Crystal & Case & Functional & Remark & Result \\
\hline
bilayer of α-In2Se3 (fourfold side down) on α-In2Se3 (fourfold side up) in AcBbA AcCbA stacking & sites lettered from the bottom, anions in capitals & HSE06-D3(BJ) on r2SCAN+rVV10 geometries & not checked against measurements; sensitive to the layer spacing, which this method didn't relax & energy relative to AcBbA BaAcB stacking 137.73 meV per unit cell \\
bilayer of α-In2Se3-type In2S3 (fourfold side down) on α-In2Se3-type In2S3 (fourfold side up) midway between AcBbA BaAcB and AcBbA CbBaC stacking & sites lettered from the bottom, anions in capitals & HSE06-D3(BJ) on r2SCAN+rVV10 geometries & not checked against measurements; a layer's own planes slip at some shifts, so it may keep its form only by symmetry; sensitive to the layer spacing, which this method didn't relax & energy relative to AcBbA BaAcB stacking 26.90 meV per unit cell \\
bilayer of α-In2Se3-type Ga2Se3 (fourfold side down) on α-In2Se3-type Ga2Se3 (fourfold side up) in AcBbA CbBaC stacking & sites lettered from the bottom, anions in capitals & r2SCAN+rVV10 & not checked against measurements & energy relative to AcBbA BaAcB stacking -0.93 meV per unit cell; interlayer spacing between the facing atomic planes 3.283 Å; interlayer breathing mode of rigid layers 21.3 cm-1 \\
bilayer of α-In2Se3-type Ga2S3 (fourfold side down) on α-In2Se3-type Ga2S3 (fourfold side up) with its upper layer shifted 5/6 of the cell's long diagonal from AcBbA AcCbA stacking & sites lettered from the bottom, anions in capitals, AcBbA BaAcB is at 1/3 & r2SCAN+rVV10 & not checked against measurements & energy relative to AcBbA BaAcB stacking 40.32 meV per unit cell; interlayer spacing between the facing atomic planes 3.500 Å \\